Simulation summary

Task: estimate the r2SCAN+rVV10 result for tungsten dichloride dioxide (WO2Cl2) (#62).
Answer: magnetization M 0.00 Bohr magnetons per atom

Q: What does r2SCAN give for La2Fe2Si2N (#12)?
A: The magnetization M is 0.00 Bohr magnetons per atom.

Task: estimate the r2SCAN+rVV10 result for cubic zirconia.
Answer: magnetization M 0.00 Bohr magnetons per atom

Q: What does PBEsol give for ThTi2H6 (R-3m)?
A: The magnetization M is 0.00 Bohr magnetons per atom.

Task: estimate the r2SCAN result for KSrRu2O6 (#139) (remark: the magnetic order is undecided).
Answer: magnetization M 0.50 Bohr magnetons per atom

Q: What does r2SCAN+U give for BaCo2O4 (#82)?
A: The magnetization M is 0.00 Bohr magnetons per atom.

Task: estimate the r2SCAN result for Mn2Ir (#62).
Answer: magnetization M 0.00 Bohr magnetons per atom

Task: estimate the r2SCAN result for NaMg2B2 (#194).
Answer: magnetization M 0.00 Bohr magnetons per atom

Q: What does r2SCAN give for Na3Sc2F9 (#155)?
A: The magnetization M is 0.00 Bohr magnetons per atom.

Q: What does r2SCAN+rVV10 give for MnCrO3 (#2)?
A: The magnetization M is 0.00 Bohr magnetons per atom.

Task: estimate the r2SCAN result for Y12Ni4Cu3 (#71).
Answer: magnetization M 0.00 Bohr magnetons per atom

Task: estimate the r2SCAN result for ScMgRuCu (#216).
Answer: magnetization M 0.00 Bohr magnetons per atom